- CaPt₃O₆ in Cmmm, temperature: 300: Boltzmann equation in PET-MAD, on a structure that the potential relaxed and DFT didn't MLIP-BTE fraction of phonon thermal conductivity arising from intermode tunneling at 300 K 0.00 %, fractional four-phonon scattering rate Γ4/Γ_tot of heat-carrying phonons at 300 K from the Boltzmann transport equation (BTE) using an ML interatomic potential 5.0 %, phonon mean-free-path at a normalised accumulated thermal conductivity of 0.5 at 300 K (Peierls–Boltzmann equation, ML interatomic potential) 162.6 nm, MLIP lattice thermal conductivity in the a direction at 300 K from the phonon BTE 44.65 W/(m·K), lattice contribution to the thermal conductivity along b at 300 K (Boltzmann transport, ML interatomic potential) 34.02 W/(m·K), c-axis lattice thermal conductivity at 300 K from the Boltzmann transport equation with a machine-learned potential 52.50 W/(m·K)
- KNbS₂(0001) in P6₃/mmc: DFT (r2SCAN) (remark: may be polar) surface energy σ 1.19 J m-2
- Ag₃TaTe₄ in P4̄3m: hybrid DFT (HSE06) calculated electronic band gap 1.94 eV
- NaCaTiTaO₆ in P2₁, wavelength: 365: HSE06 with independent particles, at 365 nm HSE06 refractive index at 365 nm (for photon energies below the direct gap) 2.26, optical birefringence at λ = 365 nm calculated from HSE06 bands (provided ħω is below the direct bandgap) 0.031
- FeSn₂SbO₈(110) in P2: r²SCAN+U surface energy σ 1.52 J m-2
- KLiBa2Ir2O9 in P63/mmc: hybrid DFT (HSE06) calculated direct band gap 2.16 eV, theoretical density 6.80 g/cm^3, energy above the convex hull of competing phases -24 meV/atom
- Ni₂(SeO₃)ClF in P2₁2₁2₁, temperature: 300: Boltzmann equation in the hybrid HSE06 (remark: without scattering by spins) orientationally averaged κph at T = 300 K from the BTE with HSE06 force constants 1.40 W/(m·K), LTC in the most thermally resistive direction at 300 K from the phonon Boltzmann equation at the HSE06 level 1.02 W/(m·K), highest-to-lowest directional ratio of lattice thermal conductivity κl at 300 K obtained by solving the BTE with HSE06 1.59
- Cs₂SnGeTe₄ in P2₁/c: r²SCAN+rVV10 shear modulus G 7 GPa, Young's modulus of elasticity 17 GPa
- ScInO in R3̄m: DFT (r2SCAN) enthalpy of formation -2.22 eV atom⁻¹
- HgZn3BeSe5 in P1, (130) surface: r²SCAN+rVV10 surface energy σ 0.51 J m-2
- BaAgCuSiTe4 in Cc: hybrid DFT (HSE06) calculated electronic band gap 1.68 eV
- Ge₂As₂S₇ in P1̄: DFT (r2SCAN) magnetic moment 0.00 μ_B/atom